Computed values

According to DFT-r2SCAN, neutral In on the P site (site 1 of 3) in In5GaP6 (C2) (periodic cell with 36 atoms) has an average nearest-neighbor outward relaxation at the defect site of 0.164 Å and a greatest distance moved by any host atom of 0.258 Å.